First-principles data

Task: estimate the DFT (LDA) result for Sb₄Se₃S₃ (Pmn2₁) (-2.4% isotropic strain within the (010) plane) (remark: doubtful: the k-points may have missed a band edge, or a crossing of bands).
Answer: effective mass of electrons 0.34 m_0

Task: estimate the r2SCAN+rVV10 result for Al2GaBAs4 (P-42m) (+2.4% biaxial strain in the (001) plane, other dimensions held).
Answer: effective mass of electrons 0.21 m_0

Task: estimate the SCAN result for β-NaS (P6₃/mmc) (-3% isotropic strain within the (11-20) plane).
Answer: effective mass of electrons 0.67 m_0

Q: What does PBE+D4 give for ZnSe (R3m) (+0.5% biaxial strain in the (0001) plane)?
A: The effective mass of electrons is 0.10 m_0.
As measured, unstrained ZnSe (F-43m) has an electron mass of 0.16 m_e (298 K, density-of-states).

Task: estimate the DFT-r2SCAN result for Pb₂HfTiO₆ (R3m).
Answer: effective mass of electrons 1.29 m_0

Task: estimate the DFT-PBEsol result for Ba₂ZrPbO₆ (P4/mmm) (-0.5% isotropic strain within the (110) plane).
Answer: effective mass of electrons 0.29 m_0

Task: estimate the DFT-r2SCAN result for CsAlSiO₄ (P6₃).
Answer: effective mass of electrons 0.44 m_0

Task: estimate the DFT-PBEsol result for Mg₄HfN₄ (P-43m).
Answer: effective mass of electrons 0.38 m_0

Q: What does DFT-r2SCAN give for ZrHf₃O₈ (P2/m) (remark: doubtful)?
A: The effective mass of electrons is 0.97 m_0.

Q: What does DFT-r2SCAN give for anatase HfO2 (I41/amd) (+1% biaxial strain in the (001) plane)?
A: The effective mass of electrons is 0.60 m_0.

Q: What does rev-vdW-DF2 give for GeBi3SbTe7 (P3m1) (-1.5% biaxial strain in the (0001) plane)?
A: The effective mass of electrons is 0.12 m_0.

Q: What does DFT-PBEsol give for HfZrO₄ (Pc) (biaxially strained by +2% in the (010) plane, cell otherwise fixed)?
A: The effective mass of electrons is 1.94 m_0.

Task: estimate the DFT-PBEsol result for CdZnW₂O₈ (P2) (remark: doubtful).
Answer: effective mass of electrons 1.88 m_0

Task: estimate the DFT-PBE result for Sr₂LaRuO₆ (R-3) (+1.5% isotropic strain within the (11-20) plane) (remark: doubtful).
Answer: effective mass of electrons 0.83 m_0

Q: What does RPBE give for BaSrTi2O6 (P4/mmm)?
A: The effective mass of electrons is 0.61 m_0.

Task: estimate the DFT-r2SCAN result for CsGeI2Br (Pmmm) (+1% biaxial strain in the (001) plane).
Answer: effective mass of electrons 0.21 m_0

Task: estimate the rev-vdW-DF2 result for Na₆Cl₅Br (Cmmm) (-0.5% isotropic strain within the (010) plane).
Answer: effective mass of electrons 0.38 m_0

Task: estimate the PBE+U result for rutile TiO₂ (-0.8% axial strain in the [001] direction) (remark: doubtful).
Answer: effective mass of electrons 0.89 m_0
Experiment gives unstrained TiO2 (anatase, I41/amd) an electron mass of 1 m_e (approximate).

Q: What does DFT-PBE give for Rb5Cl3Br2 (Immm) (+1% biaxial strain in the (001) plane)?
A: The effective mass of electrons is 0.40 m_0.

Q: What does r2SCAN+rVV10 give for Pb₂ZrSnO₆ (I4mm)?
A: The effective mass of electrons is 0.33 m_0.

Q: What does DFT-r2SCAN give for Zr₃Ge₃N₈ (C2)?
A: The effective mass of electrons is 0.70 m_0.

Q: What does DFT (LDA) give for a nanosheet of GaTe (isotropic in-plane strain of +2.4%) (remark: doubtful)?
A: The effective mass of electrons is 0.27 m_0.

Q: What does DFT-PBEsol give for HgBe₇Te₈ (Pm)?
A: The effective mass of electrons is 0.26 m_0.

Task: estimate the DFT-PBEsol result for TiSiO₄ (P2₁) (keeping the SiGeO₄ lattice).
Answer: effective mass of electrons 4.63 m_0